DFT results

1. film of Cm ScAl<sub>3</sub>N<sub>4</sub>(010) [wurtzite (11-20)] on I-42d CuAlS<sub>2</sub>(101): r2SCAN+rVV10 W<sub>sep</sub> 1.28 J m-2, shortest film–substrate distance 1.83 angstrom, interfacial dipole shift -1.14 eV
2. film of R-3m PtCoO<sub>2</sub>(0001) on R-3 Y<sub>6</sub>WO<sub>12</sub>(10-11): r2SCAN+rVV10 (remark: this method failed a lab check: work of separation) W<sub>sep</sub> 2.48 J m-2